Simulation summary

formula & symmetry & system & functional & remark & result \\
\hline
trigonal Ta2TiSi3C6 & P3m1 & (11-20) biaxial strain, ε = +1% & r²SCAN & - & out-of-plane strain normal to (11-20) -0.572 % \\
scheelite-type calcium selenate & - & - & AM05 & - & electron effective mass m* 0.55 m₀ \\
orthorhombic C6H2Cl2N2O & P2_12_12_1 & lattice fixed to that of C6H2Br2N2O & r²SCAN+D3(BJ) & - & electron effective mass m* 4.72 m₀ \\
vacancy-ordered double perovskite rubidium chloroplatinate & - & (001) biaxial strain, ε = +0.5% & MS-PBEl & doubtful & directionally averaged hole effective mass (harmonic mean) 2.831 m₀ \\